When BaCuGa₂ (Cmcm, no. 63) is calculated with SOGGA, the heat of formation is -0.37 eV/atom.
When Sc₄AgCu₂Zn (R3̄m, no. 166) is calculated with PBEsol, the heat of formation is -0.29 eV/atom.